Calculated properties

PBE0-D3(BJ)/SMD//B3LYP-D4 predicts that the aqueous cleavage of the Si-O bond of Si(OH)3-OH by HF with H3PO4 (3 extra explicit H2O, [preassociated etchant] = 1 M, associative mechanism) (remark: this method missed its lab check) has a largest free energy barrier at 25 °C measured from the reactants or any preceding minimum of 58.3 kJ/mol and a log10 of the reaction rate per bond in 1/s from the Eyring equation at 25 °C with the preassociated etchant complex at 1 M of 2.6.
PBE0-D3(BJ)/SMD//B3LYP-D4 gives the cleavage of the Si–O bond in Si(OH)3-OH by aqueous HF (3 additional explicit water molecules, 1 M etchant, associative pathway, not the lowest path found) (remark: this method missed its lab check) a largest free energy barrier at 25 °C measured from the reactants or any preceding minimum of 68.6 kJ/mol.
r2SCAN-D4/SMD//B3LYP-D4 gives the aqueous oxidation of the Si-Si bond of Si(SiH3)2(OH)-SiH3 (a cluster model of silicon) by H2O2 (3 further explicit waters, etchant at 1 mol/L, multistep oxidation) (remark: this method missed its lab check) a largest free energy barrier at 25 °C measured from the reactants or any preceding minimum of 67.1 kJ/mol and a log10 of the Eyring rate constant per bond (s⁻¹) at 25 °C and 1 M etchant of 1.0.
ωB97M-V/C-PCM//B3LYP-D4 gives the aqueous cleavage of the Si-Si bond of SiH3-SiH3 (a cluster model of silicon) by water (helped by H3PO4) (3 further explicit waters, etchant at 1 mol/L, direct path with no adduct) (remark: this method missed its lab check) a largest free energy barrier at 25 °C measured from the reactants or any preceding minimum of 151.4 kJ/mol and a log10 of the Eyring rate constant per bond (s⁻¹) at 25 °C and 1 M etchant of -13.7.
ωB97M-V/SMD//B3LYP-D4 gives the aqueous cleavage of the Si-N bond of Si(NH2)2(OH)-NHSiH3 (a cluster model of silicon nitride) by H2O2 (keeping its O-O bond) (3 further explicit waters, etchant at 1 mol/L, an alternative to the lowest path found, associative path) (remark: this method missed its lab check; ωB97M-V's Si-N barriers are far below those from measured etch rates) a largest free energy barrier at 25 °C measured from the reactants or any preceding minimum of 70.5 kJ/mol.
ωB97M-V/C-PCM//B3LYP-D4 predicts that the aqueous cleavage of the Ga-N bond of Ga(OH)2(H2O)-NHGa(OH)2(H2O) (a cluster model of GaN) by H3PO4 (3 further explicit waters, etchant at 1 mol/L, a path on which the metal first binds the new group) (remark: this method missed its lab check; the metal has fewer neighbors than in many solids, so may react far more easily than its film; the metal may hold too few waters; ωB97M-V's barriers on metals are below measured ones; forms with a further bridge, which can be much lower, were left out) has a largest free energy barrier at 25 °C measured from the reactants or any preceding minimum of 75.9 kJ/mol and a log10 of the Eyring rate constant per bond (s⁻¹) at 25 °C and 1 M etchant of -0.5.
ωB97M-V/C-PCM//B3LYP-D4 predicts that the combined attack of HF(aq) and H3O⁺(aq) that cleaves the Si–N bond in silicon nitride modeled as the cluster Si(NHSiH3)(OH)2-NHSiH3 (3 extra explicit H2O, [preassociated etchant] = 1 M, associative mechanism) (remark: this method missed its lab check; rough, as its top isn't a saddle; ωB97M-V's Si-N barriers are far below those from measured etch rates) has a largest free energy barrier at 25 °C measured from the reactants or any preceding minimum of 38.5 kJ/mol and a log10 of the reaction rate per bond in 1/s from the Eyring equation at 25 °C with the preassociated etchant complex at 1 M of 6.1.
ωB97M-V/C-PCM//B3LYP-D4 gives the reaction Ge(GeH3)F2-GeH3 + HF2⁻ (Ge-Ge cleavage, aqueous, Ge cluster model) (3 extra explicit H2O, [etchant] = 1 M, associative pathway) (remark: this method missed its lab check; the vibrations don't confirm a saddle; B3LYP-D4 and ωB97M-V disagree, so the saddle may be misplaced; ωB97M-V's barriers for Ge and SiGe are far above those from measured etch rates) a largest free energy barrier at 25 °C measured from the reactants or any preceding minimum of 121.9 kJ/mol and a log10 of the Eyring rate constant per bond (s⁻¹) at 25 °C and 1 M etchant of -8.6.
ωB97M-V/C-PCM//B3LYP-D4 gives B–N bond cleavage in B(OH)2-NHSiH3 (a cluster model of SiBN) by HF2⁻ in aqueous solution (3 additional explicit water molecules, 1 M etchant, associative pathway, not the lowest path found) (remark: this method missed its lab check) a largest free energy barrier at 25 °C measured from the reactants or any preceding minimum of 94.2 kJ/mol.
r2SCAN-D4/SMD//B3LYP-D4 gives the aqueous cleavage of the Si-O bond of Si(OH)3-OSi(OH)F2 (a cluster model of SiO2) by HF2⁻ (3 further explicit waters, etchant at 1 mol/L, associative path) (remark: this method missed its lab check) a largest free energy barrier at 25 °C measured from the reactants or any preceding minimum of 38.2 kJ/mol and a log10 of the Eyring rate constant per bond (s⁻¹) at 25 °C and 1 M etchant of 6.1.
r2SCAN-D4/SMD//B3LYP-D4 gives Si-C cleavage by HF(aq) in Si(OH)3-CH2SiH3 (cluster model for SiC or SiCO) (dissociative mechanism, 3 additional explicit waters, etchant concentration 1 mol/L) (remark: this method missed its lab check) a largest free energy barrier at 25 °C measured from the reactants or any preceding minimum of 137.4 kJ/mol and a log10 of the Eyring rate constant per bond (s⁻¹) at 25 °C and 1 M etchant of -11.3.
ωB97M-V/SMD//B3LYP-D4 predicts that the etch reaction of GeH2(GeH3)-GeH3 with NH4⁺/HF2⁻ (germanium cluster model, Ge-Ge bond breaking, aqueous) (3 extra explicit H2O, preassociated etchant at 1 mol/L, alternative to the lowest path found, direct route, no adduct) (remark: this method missed its lab check; rough, as a constrained structure stands in for a saddle; ωB97M-V's barriers for Ge and SiGe are far above those from measured etch rates) has a largest free energy barrier at 25 °C measured from the reactants or any preceding minimum of 160.7 kJ/mol.
LC-ωPBE-D3(BJ)/SMD//B3LYP-D4 predicts that the aqueous cleavage of the Si-O bond of Si(CH3)2(OSi(CH3)3)-OSi(CH3)3 by acid hydrolysis with H3O⁺ (3 additional explicit water molecules, 1 M etchant, associative pathway, not the lowest path found) (remark: this method missed its lab check; probably too high, as the hydronium must stay beside the bond) has a largest free energy barrier at 25 °C measured from the reactants or any preceding minimum of 93.5 kJ/mol.
LC-ωPBE-D3(BJ)/SMD//B3LYP-D4 predicts that the wet chemical oxidation of the Ge-Sn bond in GeSn (cluster model Ge(OH)3-SnH3) by aqueous H2O2 (3 additional explicit waters, etchant concentration 1 mol L⁻¹, via a stepwise oxidation mechanism, not the lowest route located) (remark: this method missed its lab check) has a largest free energy barrier at 25 °C measured from the reactants or any preceding minimum of 168.8 kJ/mol.
LC-ωPBE-D3(BJ)/SMD//B3LYP-D4 predicts that the aqueous oxidation of the Si-H bond of Si(OH)3-H by H2O2 (3 further explicit waters, etchant at 1 mol/L, multistep oxidation) (remark: this method missed its lab check) has a largest free energy barrier at 25 °C measured from the reactants or any preceding minimum of 145.6 kJ/mol and a log10 of the Eyring rate constant per bond (s⁻¹) at 25 °C and 1 M etchant of -12.7.
r2SCAN-D4/SMD//B3LYP-D4 gives Si–O bond cleavage in Si(OH)F2-OSiH3 (a cluster model of SiO2) by HF2⁻ in aqueous solution (6 extra explicit H2O, [etchant] = 1 M, associative pathway) (remark: this method missed its lab check) a ΔG‡ at 25 °C (maximum rise in G from the reactants or any prior on- or off-path minimum) of 28.2 kJ/mol and a log10 of the Eyring rate constant per bond (s⁻¹) at 25 °C and 1 M etchant of 7.9.
ωB97M-V/C-PCM//B3LYP-D4 predicts that the aqueous cleavage of the Sb-O bond of Sb(OH)2-OSb(OH)2 (a cluster model of the native oxide of a III-V compound of Sb) by HF with H3O⁺ (3 additional explicit water molecules, 1 M preassociated etchant, alternative associative pathway, not the lowest path found) (remark: this method missed its lab check; rough, as a constrained structure stands in for a saddle) has a largest free energy barrier at 25 °C measured from the reactants or any preceding minimum of 47.7 kJ/mol.
LC-ωPBE-D3(BJ)/SMD//B3LYP-D4 gives the aqueous cleavage of the Si-O bond of SiH3-OSiH3 (a cluster model of hydrogen silsesquioxane) by H3PO4 (3 further explicit waters, etchant at 1 mol/L, direct path with no adduct) (remark: this method missed its lab check; a lower path may exist) a largest free energy barrier at 25 °C measured from the reactants or any preceding minimum of 59.1 kJ/mol and a log10 of the Eyring rate constant per bond (s⁻¹) at 25 °C and 1 M etchant of 2.4.
r2SCAN-D4/SMD//B3LYP-D4 predicts that hydrolysis of the Si–N bond in the SiCN cluster model Si(CH3)(OH)2-NHSiH3 by H2O in aqueous solution (in neat water with 3 additional explicit waters, associative route) (remark: this method missed its lab check; ωB97M-V's Si-N barriers are far below those from measured etch rates) has a largest free energy barrier at 25 °C measured from the reactants or any preceding minimum of 83.7 kJ/mol and a per-bond log10 TST rate (rate in s⁻¹) in water alone at T = 25 °C of -1.9.
r2SCAN-D4/SMD//B3LYP-D4 gives the aqueous cleavage of the Si-N bond of Si(SiH3)(NH2)2-NHSiH3 (a cluster model of silicon-rich nitride) by HF2⁻ (3 additional explicit water molecules, 1 M etchant, associative pathway, not the lowest path found) (remark: this method missed its lab check; ωB97M-V's Si-N barriers are far below those from measured etch rates) a largest free energy barrier at 25 °C measured from the reactants or any preceding minimum of 78.0 kJ/mol.
ωB97M-V/SMD//B3LYP-D4 gives the aqueous cleavage of the In-O bond of In(OH)2(H2O)-OZn(OH)(H2O)2 (a cluster model of an oxide of In, Ga, Zn or Sn, such as IGZO or ITO) by H3PO4 (3 further explicit waters, etchant at 1 mol/L, a path on which the metal first binds the new group) (remark: this method missed its lab check; the metal has fewer neighbors than in many solids, so may react far more easily than its film; the metal may hold too few waters; ωB97M-V's barriers on metals are below measured ones; forms with a further bridge, which can be much lower, were left out) a largest free energy barrier at 25 °C measured from the reactants or any preceding minimum of 25.7 kJ/mol and a log10 of the Eyring rate constant per bond (s⁻¹) at 25 °C and 1 M etchant of 8.3.
LC-ωPBE-D3(BJ)/SMD//B3LYP-D4 predicts that Si–O bond cleavage in Si(OSiH3)F2-OSiH3 (a cluster model of SiO2) by OH⁻ in aqueous solution (3 extra explicit H2O, [etchant] = 1 M, associative pathway) (remark: this method missed its lab check) has a largest free energy barrier at 25 °C measured from the reactants or any preceding minimum of 68.1 kJ/mol and a log10 of the Eyring rate constant per bond (s⁻¹) at 25 °C and 1 M etchant of 0.9.
ωB97M-V/SMD//B3LYP-D4 gives the aqueous cleavage of the Si-F bond of Si(OH)3-F by water (3 further explicit waters, in pure water, an alternative to the lowest path found, associative path) (remark: this method missed its lab check) a largest free energy barrier at 25 °C measured from the reactants or any preceding minimum of 78.0 kJ/mol.
ωB97M-V/SMD//B3LYP-D4 gives the aqueous cleavage of the Si-F bond of Si(OSiH3)(OH)2-F (a cluster model of fluorinated SiO2) by water (3 additional explicit water molecules, pure water, associative pathway, not the lowest one found) (remark: this method missed its lab check) a largest free energy barrier at 25 °C measured from the reactants or any preceding minimum of 73.3 kJ/mol.